Calculated properties

With DFT-r2SCAN, we obtain for Be2Ge3O8 [C2/m] a net spin moment of 0.00 μB/atom. With r²SCAN+rVV10, we obtain for Sc2SnTe [R-3m] a net spin moment of 0.00 μB/atom. Calculations on MgSi₉C₉ [P3m1, no. 156] with DFT-PBEsol yield a net spin moment of 0.00 μB/atom. Calculations on YInSnTe₃ [P3m1, no. 156] with r²SCAN+rVV10 yield a net spin moment of 0.00 μB/atom. Calculations on LiCaBr₃Cl₂ [Ima2, no. 46] with HSEsol yield a net spin moment of 0.00 μB/atom. Calculations on BaLaCuTe₃ [Pnma, no. 62] with DFT-HSE06 yield a net spin moment of 0.00 μB/atom. With DFT-r2SCAN, we obtain for HfTaNbON₄ [Cmc2₁, no. 36] a net spin moment of 0.00 μB/atom. With r²SCAN+rVV10, we obtain for Mg4CdSb10 [I41] a net spin moment of 0.00 μB/atom. Calculations on SnMo₄Tc₂Se₈ [P-1, no. 2] with r²SCAN+rVV10 yield a net spin moment of 0.00 μB/atom. Calculations on GeSi4 [Pnma] with HSE06+D3 yield a net spin moment of 0.00 μB/atom. Calculations on V₂NH [P-3m1, no. 164] with DFT-PBEsol yield a net spin moment of 0.00 μB/atom. With DFT-r2SCAN, we obtain for Mn₃Fe₄Co₈Zn [Pm-3m, no. 221] a net spin moment of 2.08 μB/atom. Calculations on MgZr₄N₆ [P-1, no. 2] with DFT-r2SCAN yield a net spin moment of 0.00 μB/atom. With DFT-HSE06, we obtain for InAl7N8 [Cm] a net spin moment of 0.00 μB/atom. With DFT-r2SCAN, we obtain for MnFeSi₂ [P2₁, no. 4] a net spin moment of 0.78 μB/atom. Calculations on Al₃BS₆ [Pc, no. 7] with DFT-r2SCAN yield a net spin moment of 0.00 μB/atom. With DFT-r2SCAN, we obtain for LaFeSi₃ [I4mm, no. 107] a net spin moment of 0.00 μB/atom. Calculations on Sc4Rh7As6 [Im-3m] with DFT-r2SCAN yield a net spin moment of 0.00 μB/atom. Calculations on molybdenum diselenide [P6₃/mmc, no. 194] with HSE06+D3 yield a net spin moment of 0.00 μB/atom. With DFT-r2SCAN, we obtain for MgPd2PtAl2 [Pmc21] a net spin moment of 0.00 μB/atom. Calculations on Na₂LiMnF₅ [Ima2, no. 46] with r²SCAN+U yield a net spin moment of 0.00 μB/atom. Calculations on ZnGa₂SiSb₄ [I-42m, no. 121] with HSE06+D3 yield a net spin moment of 0.00 μB/atom. Calculations on K5SnP3 [P21/c] with r²SCAN+rVV10 yield a net spin moment of 0.00 μB/atom. With DFT-r2SCAN, we obtain for Li₅Pd₂As [P4/mmm, no. 123] a net spin moment of 0.00 μB/atom.